Cd8Zn4SeS7Te4 (space group P1) was studied in r2SCAN (remark: doubtful), where its direction-averaged hole mass m_h (harmonic mean) equals 0.365 mₑ. Within rSCAN, tetragonal BiFe2Ta2Sb (space group P-4m2, tetragonal) is found to have a direction-averaged hole mass m_h (harmonic mean) of 0.975 mₑ and an enthalpy of mixing ΔH_mix from the F-43m end members TaFeSb and TaFeBi of 5.629 meV atom⁻¹.